We ran MS-B86bl on monoclinic HgPb<sub>2</sub>S<sub>2</sub>Se<sub>2</sub>Sn (Pm) (remark: doubtful: it includes the strain energy of another functional's geometry) and found that its heat of formation is -0.3 eV atom⁻¹.

We ran LDA on tetragonal CoGePtSi (P4mm) and found that its heat of formation is -0.4 eV atom⁻¹.